First-principles data

rev-vdW-DF2 predicts that CH3C(O)2CHC(CH3)O(ads) on Rh(111) has a minimum adsorbate–surface C–Rh distance of 2.13 angstrom, a minimum adsorbate–surface O–Rh distance of 1.95 angstrom, a longest C–C bond in the adsorbed species of 1.54 angstrom and a d_max(C-O) within the adsorbate of 1.42 angstrom.